{"formula": "inverse spinel Fe₂NiO₄", "sg": "Imma, #74", "xc": "PBEsol", "remark": "in the model cell's axes, which needn't be the real crystal's", "C11 [GPa]": 268, "C12 [GPa]": 136, "C13 [GPa]": 145, "C33 [GPa]": 260, "C44 [GPa]": 63.0, "C66 [GPa]": 51.8}